Simulation summary

* rhombohedral PbAl<sub>2</sub>HfO<sub>6</sub> [R32]: PBE volume per atom 11 Å³ per atom
* rhombohedral SrSiSb [R3], at a pressure of 1.5 GPa: PBEsol near-Fermi-level density of states (DOS, window half-width ≈ 0.4 eV) 0.439 states/eV per atom
* CuGaTe2 [P4/mmm]: PBEsol volume per atom 22 Å³ per atom
* monoclinic SnAs<sub>2</sub>O<sub>7</sub> [P2<sub>1</sub>/c]: HSE06@PBE calculated direct band gap 3.969 eV
* CdZn4S4Te [R3m]: Stillinger-Weber (force field) volume per atom 23 Å³ per atom
* orthorhombic LaLu<sub>2</sub>AlO<sub>6</sub> [Pmn2<sub>1</sub>]: r2SCAN+D4 calculated energy gap 4.2 eV
* orthorhombic ZrMo<sub>3</sub>Fe<sub>3</sub>Sn<sub>6</sub> [Cmm2]: PET-OMat-S (machine-learned potential) formation energy per atom 0.0 eV/atom
* trigonal InBNP [P3m1], at a pressure of 4 GPa: PBE0 calculated direct band gap 1.470 eV